We ran RPBE//r2SCAN+rVV10 on the etch step COF2(g) → COF (on 1 O and 1 Zn) + F (on 2 Zn) (COF2 breaking its C-F bond) on adsorbate-free wurtzite-type ZnO(10-10) (periodic slab with a lateral area of 1.34 nm²) (remark: not checked against measurements) and found that its E(product) − E(separated reactants) is -1.59 eV.
We ran HSE06-D3(BJ)//r2SCAN+rVV10 on the reaction [C2H3O2]* + Ru(C6H6)(chd) → [C2H3O2]Ru(C6H6)* + chd (Ru(C6H6)(chd) = (benzene)(1,3-cyclohexadiene)ruthenium) at a full inhibitor layer of acetic acid (bound by AcOH + OH* → C2H3O2* + H2O; 3.4 per nm²) on amorphous SiO2 with 4.1 OH per nm² (1.45 nm² cell) (remark: not checked against measurements; one patch of a glass that a learned potential made; the slab has a lower form) and found that its reaction energy from the separated reactants to the separated products is 2.83 eV.
We ran rev-vdW-DF2//r2SCAN+rVV10 on the reaction N-H* + MoCl5 → N-MoCl4* + HCl at a full inhibitor layer of pinacolborane (bound by HBpin + H* → BC6H12O2* + H2; 1.7 per nm²) on non-crystalline Si3N4 with 4.3 surface NH2 and 4.3 surface NH per square nanometer (lateral cell area: 1.16 nm²) (remark: not checked against measurements; its edge-sharing tetrahedra may be unusually reactive; one patch of a glass that a learned potential made; other bonds change too; the slab has a lower form) and found that its energy of the adsorbed products relative to the separated reactants is -0.77 eV and its reaction energy from the separated reactants to the separated products is -0.25 eV.
When the reaction Ru(acac)2(CO)2* → Ru(acac)2(CO)* + CO* on Ru/Si-terminated CsCl-type RuSi(110) (acac: acetylacetonate) is calculated with RPBE//rev-vdW-DF2 (remark: this method puts whole depositions too far uphill), the ΔEr (each adsorbed species calculated separately) is -1.10 eV.
We ran RPBE//rev-vdW-DF2 on CHC* → C2* + H* on the Si-terminated Mo3Si(110) surface (remark: not checked against measurements) and found that its ΔEr (each adsorbed species calculated separately) is 0.61 eV.
When the reaction RuO4 → RuO3* + O* at a full inhibitor layer of isopropanol (bound by iPrOH → C3H7O* + ½ H2; 5.0 per nm²) on clean TiN(100) (lateral cell area: 1.78 nm²) is calculated with optB88-vdW//r2SCAN+rVV10 (remark: not checked against measurements; other bonds change too), the energy of the adsorbed products relative to the separated reactants is -3.54 eV.
When CH3C(C)CH3* → CH3C(C)CH2* + H* on the Al-terminated Al3Ti(110) surface is calculated with RPBE//rev-vdW-DF2 (remark: not checked against measurements), the ΔEr (each adsorbed species calculated separately) is 0.51 eV.
We ran RPBE//r2SCAN+rVV10 on the reaction SiH2(g) → SiH2* (addition to dangling bonds; the Si atom bridges the two sites) at two neighbouring atoms of a step's edge (bare C and bare C) on otherwise H-covered 4H-SiC(0001) with bilayer steps (2.62 nm² cell) (remark: not checked against measurements; a structure isn't fully relaxed) and found that its energy of the product relative to the separated reactants is -3.54 eV.
We ran rev-vdW-DF2 on the reaction CH3N(CH2)CH2C(CH3)(O)O* → CH3N(CH2)CH2* + CH3C(O)O* on Cu(111) (remark: not checked against measurements) and found that its ΔEr (each adsorbed species calculated separately) is -0.39 eV.
When the surface reaction MoO(OH)(ads) → MoO2(ads) + H(ads) on the Mo/N-terminated (001) plane of β-Mo2N is calculated with optB88-vdW//rev-vdW-DF2 (remark: this method puts whole depositions too far uphill), the ΔEr (each adsorbed species calculated separately) is -0.47 eV.
We ran rev-vdW-DF2//r2SCAN+rVV10 on the reaction [C4H9S]* + MoOCl4 → Cl* + [C4H9S]MoOCl3* at a full inhibitor layer of butanethiol (bound by BuSH → C4H9S* + ½ H2; 5.9 per nm²) on bare Mo(110) slab (lateral cell area: 1.54 nm²) (remark: not checked against measurements) and found that its energy of the adsorbed products relative to the separated reactants is -1.67 eV and its reaction energy from the separated reactants to the separated products is 0.74 eV.
We ran r2SCAN+rVV10//rev-vdW-DF2 on CH3NH* dissociation to CH3N* + H* on Si-terminated PtSi(011) (cell axes ordered b < a < c) (remark: not checked against measurements; the surface itself rearranges) and found that its ΔEr (each adsorbed species calculated separately) is 0.65 eV.